Calculated properties

As measured, TiO2 (TiO2 (B), C2/m) has a band gap of 3.0 eV (n-type). According to DFT-HSE06, bronze-phase titanium dioxide ([001], [010] shear strain component = +4.5%) has a theoretical band gap of 4.4 eV.
According to r2SCAN+SOC, Y₂Li₂SiS₆ (#9) has a theoretical band gap of 2.8 eV.